DFT results

Compound	Symmetry	System	Method	Enthalpy of solution of Ga [eV]	ΔH_sol(Ga) at saturation [eV]	ΔV_rel(Ga) [Å^3]	Excess of the dissolution enthalpy at saturation over its element-referenced value [eV]
scandium digermanide (ScGe2)	Fddd	dilute solid solution of gallium	r²SCAN	0.04	0.13	1.6	0.09
tantalum digermanide (TaGe2)	Pnma	dilute solid solution of gallium	r²SCAN	0.46	0.52	1.4	0.06